BEEF-vdW predicts that Cd2HgZnTe4 (Pmm2) has a theoretical widest gap near the Fermi level of 0.352 eV and a theoretical gap between filled and empty levels of 0.352 eV.

MS1 gives Cd substituting for Ni in O1-NiO2 (P-3m1) (5.56% Cd) a theoretical widest gap near the Fermi level of 0.936 eV and a theoretical gap between filled and empty levels of 0.936 eV.

rVV10 predicts that a two-dimensional structure of MnAs2F12 (P-1) (2 layers) has an electron affinity of 6.55 eV.

hybrid DFT (HSE06) gives the neutral V_Mo defect in NbMoN (P4/nmm) (24-atom cell) a density of states within about 0.4 eV of the Fermi level of 0.323 states/eV per atom.

AM05 predicts that a neutral Se vacancy in a sheet of PdSeO3 (40-atom cell) has a net spin moment of the cell of 1.999 μB and a largest spin moment on one atom of 0.454 μB.

r2SCAN-L gives NiCu3Al6 (P3m1) a density of states within about 0.4 eV of the Fermi level of 0.245 states/eV per atom.

DFT (r2SCAN) predicts that a (110)-oriented surface of Mg2CdN2 (I4/mmm) (6.6 Å film) has an ionization energy of 4.34 eV.

DFT (r2SCAN) gives a (100)-oriented surface of TaMo3CN (Imm2) (8.5 Å film) a surface energy of 2.10 J/m².

DFT (PBEsol) gives the S_P defect in CoPSe (Pca21) (1 in 8) a substitution energy of 0.48 eV.

DFT (r2SCAN) predicts that the neutral H_i defect in RbScHgBr6 (P312) (27-atom cell) has a largest shift of a host atom of 0.954 Å.

DFT (r2SCAN) predicts that a (11-20)-oriented surface of TiNb3C3 (R3m) (6.2 Å film) has a work function of 3.51 eV.

DFT (r2SCAN) predicts that the (100) surface of Zr3Nb2N5 (C2/m) (9.2 Å film) has a work function of 4.38 eV.

GFN1-xTB (tight binding) predicts that the Se_Si defect in zinc blende SiGe (1 in 27) has a theoretical gap between filled and empty levels of 0.000 eV.

DFT (PBEsol) predicts that Ti4TaRu3Cu2 (Cm) has a density of states within about 0.4 eV of the Fermi level of 0.683 states/eV per atom.

rVV10 predicts that a neutral Zr vacancy (site 2 of 3) in HfZr3STe7 (P3m1) (48-atom cell) has a density of states within about 0.4 eV of the Fermi level of 0.384 states/eV per atom.

vdW-DF-C09 gives In3TaO4 (Imm2) (remark: doubtful: it relaxed to a cell whose proportions differ from the given one's by over 8%) a theoretical band gap of 1.31 eV.

HISS gives the (001) surface of Al12Si (Im-3) (11.4 Å film) a theoretical band gap of 0.00 eV.

PET-OMAD-S (machine-learned potential) gives the neutral V_In defect (site 2 of 5) in Ca3YIn12 (P4/mmm) (32-atom cell, from the pure elements) a formation energy of 1.09 eV.

r2SCAN+rVV10 gives a (11-20)-oriented surface of RuRhCoAl3 (P3m1) (8.3 Å film) a density of states within about 0.2 eV of the Fermi level of 0.543 states/eV per atom.

HSE12s gives Nb3Si2 (P4/mbm) (remark: doubtful: the average over energy may be far from the value at the Fermi level itself, and can even change the other way) a density of states within about 0.4 eV of the Fermi level of 0.443 states/eV per atom.

DFT (r2SCAN) predicts that Si substituting for P (site 3 of 3) in Al4NP3 (R3m) (1 in 12) (remark: doubtful: the moment doesn't fit the electron count, so bands are partly filled on this k-mesh) has a theoretical gap between filled and empty levels of 0.000 eV.

DFT (r2SCAN) gives a (11-20)-oriented surface of Mg2Pb2SnS5 (R3m) (7.9 Å film) (remark: doubtful: the cells may differ in a second way, such as a distortion that only some of them made, so their differences needn't come from the stated change) an electron affinity of 3.03 eV.

hybrid DFT (HSE06) gives K2TaNbO6 (Cm) a theoretical widest gap near the Fermi level of 3.689 eV and a theoretical gap between filled and empty levels of 3.689 eV. Experiment gives KTa0.5Nb0.5O3 (alloy) a band gap of 3.6 eV.

DFT (PBEsol) gives a (110) film of HgTl (about 11 Å thick, with Mg for the outermost Hg) a mean distance to the nearest neighbour of 3.150 Å, a height between the outermost atoms of 8.038 Å and a distance from a replaced site to the nearest atom of the rest of the film of 3.130 Å.